With DFT-r2SCAN, we obtain for scheelite gadolinium orthovanadate a rms displacement along one axis at 0 K (Gd) of 0.031 Å, a rms displacement along one axis at 0 K (V) of 0.037 Å and a rms displacement along one axis at 0 K (O) of 0.058 Å. With DFT-r2SCAN, we obtain for Ba2GaNbO6 [Fm-3m, #225] a rms displacement along one axis at 0 K (Ba) of 0.034 Å, a rms displacement along one axis at 0 K (Ga) of 0.037 Å, a rms displacement along one axis at 0 K (Nb) of 0.030 Å and a rms displacement along one axis at 0 K (O) of 0.056 Å. With DFT-r2SCAN, we obtain for antifluorite sodium monoxide a rms displacement along one axis at 0 K (Na) of 0.063 Å and a rms displacement along one axis at 0 K (O) of 0.062 Å. Calculations on LaMg3As3 [R-3, #148] with r2SCAN+rVV10 yield a rms displacement along one axis at 0 K (La) of 0.036 Å, a rms displacement along one axis at 0 K (Mg) of 0.058 Å and a rms displacement along one axis at 0 K (As) of 0.042 Å.